{"compound": "Sr2PbZrO6", "space_group": "P4/mmm", "system": "at 1.5 GPa", "method": "PBEsol", "volume change [%]": -0.995}